Computed values

DFT-PBE predicts that substitutional carbon on the nitrogen site (C<sub>N</sub>) in rhombohedral scandium aluminum nitride ScAlN<sub>2</sub> (space group R-3m, no. 166) (1 in 14) (remark: doubtful) has a total spin moment m<sub>s</sub> of the cell of 0.143 μ_B and a largest single-site spin moment (m<sub>max</sub>) of 0.043 μ_B. RPBE predicts that the (11-20) surface plane of rhombohedral scandium silver sulfide ScAgS<sub>2</sub> (space group R3m, no. 160) (7.4 Å film) has an EA of 3.80 eV. DFT-r2SCAN predicts that the (110) surface plane of zincblende GaP (3.9 Å film) (remark: doubtful: it includes the strain energy of another functional's geometry) has a specific surface energy of 0.70 J m⁻². Measurements on the (110) surface of GaP (F-43m) find a surface energy of 1.9 J/m² (zinc-blende, (110) face). DFT-PBEsol gives the (10-10) surface plane of hexagonal CuBi intermetallic (space group P6<sub>3</sub>/mmc, no. 194) (15.0 Å film) a work function Φ of 4.06 eV.